When a germanium-for-aluminum substitution (Ge$_\text{Al}$) in cubic AlVO$_4$ (F$\bar{4}$3m) (x_Ge = 25%) is calculated with r2SCAN+rVV10, the cell spin magnetic moment is 1 μ_B and the largest on-site spin moment is 0.259 μ_B.
When CuMoO$_4$-III (010) (t$_{film}$ = 14.5 Å) is calculated with hybrid DFT (HSE06) (remark: not the ground state; doubtful: two programs disagree under PBEsol), the largest on-site spin moment is 0.781 μ_B.
We ran DFT-PBEsol on the (110) surface of CaScHf2N4 (Imma) (4.6 Å film) and found that its γ$_{surf}$ is 1.38 J/m2.
When monoclinic PbCd$_3$SeS$_3$ (Cm) is calculated with DFT (r2SCAN), the incompressibility is 38 GPa.